orthorhombic AuPdIn8 (C222, no. 21) by PBEsol (remark: doubtful: the k-mesh, or the interpolation on it, may be too coarse) -> mean density of states in a window of roughly ±0.2 eV centred on EF 0.435 states/eV per atom
orthorhombic Ti3W3Ir2 (Pmm2, no. 25), -2.4% biaxial strain parallel to (001) by PBEsol -> mean density of states in a window of roughly ±0.2 eV centred on EF 0.596 states/eV per atom, energy relative to the unstrained structure 33.81 meV/atom, mean in-plane normal stress in the tension-positive convention -15.26 GPa